DFT results

When the mercury zinc selenide HgZnSe₂ [P4̄m2] is calculated with r²SCAN+rVV10, the total magnetic moment per atom is 0.00 Bohr magnetons per atom.
When the titanium aluminum germanide Ti₄AlGe₇ [I4̄m2] is calculated with r²SCAN+rVV10, the mass density is 6.38 g/cm3, the decomposition energy ΔEd (compound minus competing phases) is -2 meV per atom, the E_coh per atom is 4.80 eV per atom and the density of states at the Fermi level is 0.22 per eV per atom.
When the calcium platinum boride CaPt₆B₄ [P3̄m1] is calculated with r²SCAN, the mass density is 12.23 g/cm3, the decomposition energy ΔEd (compound minus competing phases) is 84 meV per atom, the E_coh per atom is 5.99 eV per atom and the density of states at the Fermi level is 0.28 per eV per atom.
We ran r²SCAN on wurtz-kesterite Ag₂ZnSiS₄ and found that its compression modulus is 67 GPa.
We ran r²SCAN+U+rVV10 on ZnMnGeO4 [P4322] and found that its total magnetic moment per atom is 0.00 Bohr magnetons per atom.
When the (100) surface of SrCu₃Ga₂ intermetallic [Cmcm] is calculated with r²SCAN (remark: on the SrCu side of (100), N next to Sr, H to Cu), the energy of dissociatively adsorbed NH₃ with adjacent fragments, using the r²SCAN functional is -1.90 eV.
When Co₈RuGe₈Te₇(001) surface [P1] is calculated with r²SCAN, the E_surf is 0.59 J m-2.
We ran r²SCAN+D4 on ZnPSeS₂ [C2/m] and found that its ΔEf is -0.48 eV per atom.